DFT results

crystal  case  theory  remark  result
amorphous SiO2 on β-Ga2O3(010)  O atom (bonded to 2 Si at 1.60 Å with an angle of 128°; 6.1 Å into the amorphous SiO2 from the interface) in a stack  PBEsol ΔSCF on HSE06 geometries  atoms' shifts narrowly missed their lab check; one small model of the interface; includes this model's interface dipole  core-level O 1s binding-energy shift (relative to the mean line inside the β-Ga2O3) 1.16 eV; initial-state part of the O 1s shift (relative to the mean line inside the β-Ga2O3) -0.47 eV; final-state (screening) part of the O 1s shift (relative to the mean line inside the β-Ga2O3) 1.63 eV
low-density a-InGaZnO4 model with ρ = 5.24 g·cm⁻³  O atom (of a hydroxyl; neighbours Ga at 1.89 Å (which has 4 O), In at 2.31 Å (4 O); H at 0.975 Å; 0.97 Å from the defect) at interstitial H (charge -1; as a hydroxyl; nearest metals Ga at 2.5 Å, In at 2.8 Å, Zn at 3.1 Å, Ga at 3.2 Å and Zn at 5.4 Å)  HSE06 ΔSCF on r2SCAN geometries  a learned potential made the glass; it may ionize in a larger cell; metals trap two of the electrons, and in HSE06 such forms are almost never as stable as charge +1; includes a lasting rearrangement of the glass; without the cell's charged background, about 0.2 eV higher per unit of positive charge  core-level O 1s binding-energy shift (relative to its element's mean in the defect-free film) 1.76 eV
α-cristobalite SiO2(101) with 4.9 Q³ silanols/nm²  O atom (in C2H7HfO3Zn; bonded to H, Hf and Zn) of the adsorbed product of the step Hf-O-H* + ZnEt2 → Hf-O-ZnEt* + C2H6 (earlier: HfCl4 binds at O-H and loses Cl as HCl, then H2O replaces the grafted group's Cl with OH, releasing HCl (three times)), θ = 0.61 nm⁻²  PBEsol ΔSCF on r2SCAN+rVV10 geometries  not checked against measurements; the product may have lower forms  core-level O 1s binding-energy shift (relative to O bonded to 2 H in gaseous H2O) -2.00 eV
amorphous InGaZnO_x (In/Ga/Zn molar ratio 1/3/6)  O atom (neighbours Ga at 1.85 Å (which has 4 O), Zn at 1.93 Å (4 O), Zn at 1.99 Å (4 O), Zn at 2.13 Å (4 O)), pristine, quenched model 4  r2SCAN ΔSCF  not checked against measurements; a learned potential made the glass  core-level O 1s binding-energy shift (relative to its element's mean in the defect-free film) 0.26 eV
pristine NiAl (110) facet  O atom (in OS; bonded to S, and to Al of the surface) of reacted SOCl2 (split into OS (on Al and Ni) and 2 × Cl (on Al and Ni)), θ = 1.08 nm⁻²  RPBE ΔSCF on r2SCAN+rVV10 geometries  not checked against measurements; other products may be lower  core-level O 1s binding-energy shift (relative to O bonded to S in gaseous SOCl2, after adding the adsorbate-free surface's work function) -4.43 eV
structural model 3 of SiO2 on (001)-oriented Si  O atom (bonded to 2 Si at 1.62 to 1.64 Å with an angle of 132°; 3.9 Å from the defect's centre; 1.7 Å into the Si from the interface) at a regular Si-Si bond with added H (charge -1; 0.5 Å into the Si from the interface) in a stack  r2SCAN ΔSCF on HSE06 geometries  atoms' shifts narrowly missed their lab check; one small model of the interface; the passivant doesn't stay bonded at the defect; the named bond stays whole, and another breaks  core-level O 1s binding-energy shift (relative to the same atom without the defect) -0.29 eV
amorphous-phase In2O3  O atom (of those within 4 Å) whose 1s level changes most at interstitial H (charge -1)  LAK ΔSCF on r2SCAN geometries  not checked against measurements; a learned potential made the glass; without the cell's charged background, about 0.2 eV higher per unit of positive charge; some sites include a lasting rearrangement of the glass; most sites probably have a lower form  core-level O 1s binding-energy shift (relative to its element's mean in the defect-free film, mean over 16 sites) -0.33 eV; core-level O 1s binding-energy shift (relative to its element's mean in the defect-free film, lowest of 16 sites) -0.88 eV; core-level O 1s binding-energy shift (relative to its element's mean in the defect-free film, highest of 16 sites) 0.08 eV; core-level O 1s binding-energy shift (relative to its element's mean in the defect-free film, mean over the 6 sites where it's bonded to 3 In) -0.52 eV; core-level O 1s binding-energy shift (relative to its element's mean in the defect-free film, mean over the 10 sites where it's bonded to 4 In) -0.22 eV
amorphous In-Ga-Zn oxide (In:Ga:Zn = 1:3:2)  O atom (neighbours Ga at 1.86 Å (which has 4 O), Ga at 1.91 Å (4 O), Zn at 1.98 Å (4 O), Ga at 2.29 Å (6 O); 3.93 Å from the defect) at interstitial H (charge -1; as H on metal; nearest metals In at 1.7 Å, Zn at 1.9 Å, Ga at 2.3 Å, Ga at 2.9 Å and In at 3.3 Å)  r2SCAN ΔSCF  not checked against measurements; a learned potential made the glass; usually not the lowest form at this charge; without the cell's charged background, about 0.2 eV higher per unit of positive charge  core-level O 1s binding-energy shift (relative to its element's mean in the defect-free film) 0.08 eV
NiSi(010) (clean surface, Pnma indexing, b = shortest axis)  O atom (in OS; bonded to S, and to Si of the surface) of reacted SOCl2 (split into OS (on Ni and Si) and 2 × Cl (on Si)), θ = 0.89 nm⁻²  r2SCAN ΔSCF on r2SCAN+rVV10 geometries  not checked against measurements; the thin slab distorts; the surface is metastable, as it has a lower form; other products may be lower  core-level O 1s binding-energy shift (relative to O bonded to S in gaseous SOCl2, after adding the adsorbate-free surface's work function) -3.48 eV; initial-state part of the O 1s shift (relative to O bonded to S in gaseous SOCl2, after adding the adsorbate-free surface's work function) -0.50 eV; final-state (screening) part of the O 1s shift (relative to O bonded to S in gaseous SOCl2, after adding the adsorbate-free surface's work function) -2.98 eV
amorphous InGaZnO_x (In/Ga/Zn molar ratio 1/1/2)  O atom (neighbours Zn at 1.92 Å (which has 4 O), Zn at 1.97 Å (6 O), In at 2.12 Å (5 O), Ga at 2.17 Å (6 O); 2.95 Å from the defect) at an O vacancy (charge 0; the missing O was bonded to 1 In, 1 Ga and 2 Zn; nearest metals Zn at 1.8 Å, Ga at 2.1 Å, In at 2.5 Å, Zn at 2.6 Å and Zn at 2.9 Å)  r2SCAN ΔSCF  not checked against measurements; a learned potential made the glass  core-level O 1s binding-energy shift (relative to its element's mean in the defect-free film) -0.40 eV
bare Si(100) in the p(2×2) buckled-dimer reconstruction  O atom (bonded to H and C) of intact adsorbed acetylacetone (enol), θ = 0.85 nm⁻²  HSE06 ΔSCF on r2SCAN+rVV10 geometries  not checked against measurements; at best metastable, as a reacted form is lower  core-level O 1s binding-energy shift (relative to O bonded to H and C in gaseous Hacac) -1.67 eV
pristine AlN (10-10) facet  O atom (in O2; bonded to O, and to Al of the surface; one of 2 alike) of reacted H2O2 (split into O2 (on Al) and 2 × H (on N)), θ = 1.08 nm⁻²  r2SCAN ΔSCF on r2SCAN+rVV10 geometries  not checked against measurements; other products may be lower; less sure, as electrons probably drifted into a level that the hole pulls down  core-level O 1s binding-energy shift (relative to O bonded to H and O in gaseous H2O2) -5.42 eV; final-state (screening) part of the O 1s shift (relative to O bonded to H and O in gaseous H2O2) -2.80 eV
amorphous InGaZnO_x (In/Ga/Zn molar ratio 2/1/1)  O atom (neighbours Ga at 1.82 Å (which has 4 O), In at 2.10 Å (5 O), In at 2.17 Å (6 O)), pristine, quenched model 5  LAK ΔSCF on r2SCAN geometries  not checked against measurements; a learned potential made the glass  core-level O 1s binding-energy shift (relative to its element's mean in the defect-free film) 0.09 eV
hydroxylated (0001) slab of hexagonal La2O3 (OH coverage: 10.0 nm⁻²)  surface O atom (bonded to 4 La; 2.4 Å below the surface's top heavy atom; one of 5 alike)  HSE06 ΔSCF on r2SCAN+rVV10 geometries  its lab check passed, but had no case like this; one of several forms of this termination; the surface is metastable, as it has a lower form; the substrate's O line converged slowly; a little less sure, as it converged slowly  core-level O 1s binding-energy shift (relative to the substrate's own line) 0.10 eV
Al2O3/Al0.25Ga0.75N(0001)  O atom (bonded to 4 Al at 1.78 to 2.15 Å; 2.4 Å from the defect's centre; 4.9 Å into the amorphous Al2O3 from the interface at the Ga face (0001) of Al0.25Ga0.75N) at an O vacancy (charge 0; 3.9 Å into the amorphous Al2O3 from the interface at the N face (000-1) of Al0.25Ga0.75N) in a stack  PBEsol ΔSCF on HSE06 geometries  atoms' shifts narrowly missed their lab check; one small model of the interface; the glass has partly ordered  core-level O 1s binding-energy shift (relative to the same atom without the defect) -0.18 eV; initial-state part of the O 1s shift (relative to the same atom without the defect) 0.19 eV; final-state (screening) part of the O 1s shift (relative to the same atom without the defect) -0.37 eV
amorphous Al2O3 with 7.2 OH groups/nm²  O atom (bonded to O and Al of the surface; accepting an H bond from O) of adsorbed atomic O, θ = 0.90 nm⁻²  r2SCAN ΔSCF on r2SCAN+rVV10 geometries  not checked against measurements; one small patch, and a learned potential made the glass; the surface is metastable, as it has a lower form; at best metastable, as a reacted form is lower; a bond of the surface opens; less sure, as electrons probably drifted into a level that the hole pulls down  core-level O 1s binding-energy shift (relative to O bonded to 2 H in gaseous H2O) -2.41 eV; final-state (screening) part of the O 1s shift (relative to O bonded to 2 H in gaseous H2O) -3.46 eV